Simulation summary

Task: estimate the EAM (force field) result for Al3MoTi2 (#65).
Answer: shear modulus (Hill average) 19.92 GPa, Young's modulus (Hill average) 54.08 GPa, Poisson's ratio (Hill average) 0.358, longitudinal speed of sound in a polycrystal 4.562 km/s, transverse speed of sound in a polycrystal 2.147 km/s and elastic Debye temperature 277.3 K

Task: estimate the HSE06 hybrid DFT result for Cu3CaSi4O12 (#204).
Answer: shear modulus (Hill average) 188.4 GPa, Young's modulus (Hill average) 461.2 GPa, elastic constant C11 507.8 GPa, elastic constant C12 163.9 GPa, elastic constant C44 200.2 GPa and largest spin moment on one atom 0.758 μB

Task: estimate the PET-OMat-S (machine-learned potential) result for ordered ZnW0.5Mo0.5N2 (#187).
Answer: shear modulus (Hill average) 67.01 GPa, Young's modulus (Hill average) 185.6 GPa, elastic constant C11 486.3 GPa, elastic constant C12 229.7 GPa, elastic constant C13 126.4 GPa and elastic constant C33 483.1 GPa

Task: estimate the MACE-MPA-0 (machine-learned potential) result for RuSbAs (#14).
Answer: shear modulus (Hill average) 75.74 GPa, Young's modulus (Hill average) 189.6 GPa, Poisson's ratio (Hill average) 0.251, longitudinal speed of sound in a polycrystal 5.175 km/s, transverse speed of sound in a polycrystal 2.982 km/s and elastic Debye temperature 367.2 K

Q: What does MACE-MPA-0 (machine-learned potential) give for CsRbNa2SeS (Imm2)?
A: The shear modulus (Hill average) is 11.04 GPa, the Young's modulus (Hill average) is 28.29 GPa, the highest zone-centre vibration of the computed cell is 205.7 cm⁻¹, the energy of mixing from CsRbNa2S2 and CsRbNa2Se2 in the P4mm structure is 3.010 meV/atom, the Poisson's ratio (Hill average) is 0.281 and the longitudinal speed of sound in a polycrystal is 3.321 km/s.

Task: estimate the rVV10 result for Sn3CdAt8 (#6).
Answer: shear modulus (Hill average) 7.39 GPa, Young's modulus (Hill average) 19.54 GPa, highest zone-centre vibration of the computed cell 130.2 cm⁻¹, energy of mixing from CdAt2 and SnAt2 in the R-3m structure 4.312 meV/atom and Poisson's ratio (Hill average) 0.323

Task: estimate the PET-OMat-S (machine-learned potential) result for Ag2Pt3 (#166).
Answer: shear modulus (Hill average) 55.77 GPa, Young's modulus (Hill average) 150.9 GPa, elastic constant C11 296.1 GPa, elastic constant C12 122.0 GPa, elastic constant C13 115.6 GPa and elastic constant C33 250.3 GPa

Task: estimate the PET-MAD-S 1.6 (machine-learned potential) result for Zn2SnCs2Te4 (#12).
Answer: shear modulus (Hill average) 13.09 GPa, Young's modulus (Hill average) 32.43 GPa, Poisson's ratio (Hill average) 0.239, longitudinal speed of sound in a polycrystal 2.701 km/s, transverse speed of sound in a polycrystal 1.583 km/s and elastic Debye temperature 157.9 K

Q: What does PET-OMAD-S (machine-learned potential) give for ordered Ba0.25Sr0.75Se0.25Te0.75 (#38)?
A: The shear modulus (Hill average) is 20.86 GPa, the Young's modulus (Hill average) is 52.28 GPa, the highest zone-centre vibration of the computed cell is 149.4 cm⁻¹, the energy of mixing from Ba4SeTe3 and Sr4SeTe3 in the Cmmm structure is 5.733 meV/atom, the Poisson's ratio (Hill average) is 0.253 and the longitudinal speed of sound in a polycrystal is 3.555 km/s.

Task: estimate the PET-OMAD-S (machine-learned potential) result for AlZn8Pt6 (#148).
Answer: shear modulus (Hill average) 38.63 GPa, Young's modulus (Hill average) 106.2 GPa, elastic constant C11 197.7 GPa, elastic constant C12 112.7 GPa, elastic constant C13 101.7 GPa and elastic constant C33 251.0 GPa

Q: What does MEAM (force field) give for Ni3CoFe (#160)?
A: The shear modulus (Hill average) is 81.38 GPa, the Young's modulus (Hill average) is 214.6 GPa, the elastic constant C11 is 327.3 GPa, the elastic constant C12 is 139.0 GPa, the elastic constant C13 is 126.9 GPa and the elastic constant C33 is 331.6 GPa.

Task: estimate the SevenNet-0 (machine-learned potential) result for LaU3As4 (Pm-3m).
Answer: shear modulus (Hill average) 30.49 GPa, Young's modulus (Hill average) 81.01 GPa, highest zone-centre vibration of the computed cell 183.1 cm⁻¹, energy of mixing from UAs and LaAs in the Fm-3m structure 43.21 meV/atom and Poisson's ratio (Hill average) 0.329

Q: What does MACE-MPA-0 (machine-learned potential) give for Cu2La2CaO6 (#139)?
A: The shear modulus (Hill average) is 51.76 GPa, the Young's modulus (Hill average) is 137.6 GPa, the elastic constant C11 is 250.5 GPa, the elastic constant C12 is 76.20 GPa, the elastic constant C13 is 86.55 GPa and the elastic constant C33 is 212.8 GPa.

Q: What does SevenNet-0 (machine-learned potential) give for Sn6Co6Ti (#191)?
A: The shear modulus (Hill average) is 42.68 GPa, the Young's modulus (Hill average) is 116.3 GPa, the elastic constant C11 is 189.5 GPa, the elastic constant C12 is 109.5 GPa, the elastic constant C13 is 105.2 GPa and the elastic constant C33 is 263.5 GPa.

Task: estimate the EAM (force field) result for Ti3NiAgAl (I4/mmm).
Answer: shear modulus (Hill average) 30.96 GPa, Young's modulus (Hill average) 84.04 GPa, highest zone-centre vibration of the computed cell 284.9 cm⁻¹, energy of mixing from Ti3Ni2Al and Ti3Ag2Al in the P4/mmm structure 49.51 meV/atom, Poisson's ratio (Hill average) 0.357 and longitudinal speed of sound in a polycrystal 4.980 km/s

Q: What does MACE-MPA-0 (machine-learned potential) give for VTiIn4F2Cl8 (#139)?
A: The shear modulus (Hill average) is 9.16 GPa, the Young's modulus (Hill average) is 23.21 GPa, the highest zone-centre vibration of the computed cell is 525.3 cm⁻¹, the energy of mixing from In2TiFCl4 and In2VFCl4 in the P4/mmm structure is -38.66 meV/atom, the Poisson's ratio (Hill average) is 0.267 and the longitudinal speed of sound in a polycrystal is 2.956 km/s.